{"formula": "reaction IrO(MeCp)* → IrO* + (MeCp)* on Ir(111)", "xc": "harmonic transition-state theory on optB88-vdW//rev-vdW-DF2", "remark": "the same calculation in rev-vdW-DF2 missed its lab check on barriers; an adsorbate's ring lies on the surface, and has nearly left its metal; the path may rise further; only an estimate, as no saddle converged", "log10(kf/s⁻¹) at 200 °C": 4.2, "log10(kf/s⁻¹) at 300 °C": 6.0, "log10(kf/s⁻¹) at 400 °C": 7.2}
{"formula": "elementary step N₂O* → NO* + N* on EtCp-covered Mo(110) (2.3 EtCp nm⁻²)", "case": "1.75 nm² surface supercell", "xc": "harmonic transition-state theory on RPBE//rev-vdW-DF2", "remark": "an adsorbed state may be short-lived; it may split as it lands", "log10(kf/s⁻¹) at 200 °C": 7.6, "log10(kf/s⁻¹) at 300 °C": 8.6, "log10(kf/s⁻¹) at 400 °C": 9.3}